1. tetragonal GdScSn intermetallic in No. 139: rMS-RPBEl (remark: doubtful: it includes the strain energy of another functional's geometry) formation energy from the elements -0.70 eV/atom
2. rhombohedral lead cadmium tin selenide Pb2Cd2SnSe5 in No. 160: DFT-PBEsol formation energy from the elements -0.49 eV/atom